Q: What does r2SCAN give for Ga1 Ge1 Se1 (#166)?
A: The bulk modulus is 28 GPa.

Task: estimate the r2SCAN result for a (31$\bar{2}$)-oriented surface of N4 Yb4 Zr1 (#12).
Answer: work function 2.6 eV

Experimentally, SiC (3C, F-43m) has a cohesive energy of 1239.9 kJ/mol (298 K, enthalpy of atomisation from thermochemical data). Experimentally, SiC (6H, P63mc) has a density of 3.22 g/cm³ (ceramic, 298 K, hot-pressed SiC-N grade, minor sintering additives, about 0.6 wt% O).
Task: estimate the r2SCAN result for 8H-silicon carbide (#186).
Answer: density 3.22 g/cm³, energy above competing phases -297 meV/atom and cohesive energy 6.44 eV/atom

Task: estimate the G0W0 from r2SCAN (with r2SCAN's spin-orbit coupling added) result for As1 Bi1 Te3 (#43).
Answer: computed least direct gap by G0W0 with spin-orbit coupling 0.72 eV and computed excess of the least direct gap over the band gap by G0W0 with spin-orbit coupling 0.30 eV

Q: What does LDA give for a (101)-oriented surface of Hg2 Pd5 Y1 (#139)?
A: The surface energy is 1.6 J/m².

Task: estimate the r2SCAN+U+rVV10 result for W3Mo2O15 (Pnma).
Answer: formation energy -2.1 eV per atom

Q: What does r2SCAN give for a (041)-oriented surface of Ni1 Sc2 Si6 (#65) (no spin)?
A: The surface energy is 1.3 J/m².

Task: estimate the r2SCAN result for O3 Pd1 Sr1 (#15).
Answer: magnetic moment 0.0 μB per atom

Q: What does HSE06 give for C1 Hf7 O16 (#4)?
A: The computed least direct gap is 5.89 eV.

Q: What does HSE06 give for potassium thiogallate (#15)?
A: The formation energy is -1.2 eV per atom.

Q: What does r2SCAN+rVV10 give for Os2Si (P-3m1)?
A: The volume is 13 Å³ per atom.

Task: estimate the RPBE result for the (110) surface of TaNb4S4 (I4/m).
Answer: adsorption energy of H by RPBE 0.03 eV

Q: What does r2SCAN give for a (411)-oriented surface of Hf1 Mo7 (#229)?
A: The surface energy is 3.2 J/m².

Task: estimate the r2SCAN+rVV10 result for Ag1 Ga5 S8 (#111).
Answer: density 3.96 g/cm³, energy above competing phases 6 meV/atom and cohesive energy 3.82 eV/atom

Task: estimate the r2SCAN+rVV10 result for Ba2 La4 N3 O3 (#164).
Answer: formation energy -2.3 eV per atom

Task: estimate the r2SCAN result for Ge2 Ir1 (#142).
Answer: formation energy -0.2 eV per atom

Q: What does HSE06 give for Ce2 O6 Zr1 (#164)?
A: The computed least direct gap is 3.42 eV.

Task: estimate the r2SCAN+rVV10 result for a (100)-oriented surface of As2 Mg1 Zn1 (#29) (against: TiO2) (remark: about 0.5 eV more on a face of like energy).
Answer: semilocal ionisation energy 4.61 eV and semilocal electron affinity 3.59 eV

Task: estimate the r2SCAN+rVV10 result for B6 O12 Pu1 (#148).
Answer: volume 13 Å³ per atom

Q: What does r2SCAN give for C4 Sc1 Ta2 W1 (#123)?
A: The formation energy is -0.5 eV per atom.

Task: estimate the r2SCAN+rVV10 result for Br1 Cd2 P1 Se2 Zn2 (#1).
Answer: bulk modulus 53 GPa

Q: What does r2SCAN give for Lu4 O9 Sr3 (#146)?
A: The bulk modulus is 125 GPa.

Q: What does r2SCAN give for the (103) surface of TaZn2Ga (I4/mmm)?
A: The surface energy is 1.4 J/m².

Task: estimate the r2SCANh result for O48 Ti15 W1 Zn16 (#146).
Answer: formation energy -2.6 eV per atom

Q: What does r2SCAN+rVV10 give for Ge1 Os1 S1 (#19)?
A: The bulk modulus is 178 GPa.

Q: What does DD-RSH-CAM with spin-orbit coupling give for Ge1 Sc2 Se4 (#227)?
A: The computed excess of the least direct gap over the band gap by DD-RSH-CAM is 0.05 eV.

Q: What does r2SCAN+U+rVV10 give for a (101)-oriented surface of O11 Ti5 Tl2 (#12)?
A: The surface energy is 0.8 J/m².

Task: estimate the HSE06 result for Sr4Ta2O9 (P-3c1).
Answer: magnetic moment 0.0 μB per atom

Q: What does r2SCAN+rVV10 give for Mg18GeSe6S13 (R-3)?
A: The formation energy is -1.5 eV per atom.

Q: What does PBEsol give for a (0001)-oriented surface of C1 Ge3 Y5 (#193)?
A: The work function is 2.6 eV.

Task: estimate the r2SCAN result for Ni2 Ta3 V1 (#42).
Answer: magnetic moment 0.0 μB per atom

Task: estimate the r2SCAN result for La1 O6 Pb1 Rh1 Ti1 (#146) (remark: with spin-orbit coupling).
Answer: energy above competing phases 42 meV/atom